DFT results

Task: estimate the PBEsol on r2SCAN+rVV10 geometries result for a free-standing (101)-oriented anatase TiO2 film (I41/amd, 6 cation layers thick) (2×1 cell, bare faces, 2 yttrium in place of titanium and 1 oxygen vacancy per 39 Å² cell, dopants in the first cation layer from the surface) (remark: the same calculation in r2SCAN+rVV10 missed its lab check).
Answer: ΔE_seg of Y from the middle of the slab (favorable if < 0) -0.282 eV per Y

Task: estimate the one-shot HSE06 on r2SCAN+rVV10 orbitals and geometries result for a substrate-free HfO2 film 6 cation layers thick, cut parallel to the (-111) plane of the monoclinic P21/c crystal (2×1 cell, bare faces, 2 yttrium in place of hafnium and 1 oxygen vacancy per 87 Å² cell, dopants in the first cation layer from the surface) (remark: the same calculation in r2SCAN+rVV10 missed its lab check).
Answer: ΔE_seg of Y from the middle of the slab (favorable if < 0) -1.192 eV per Y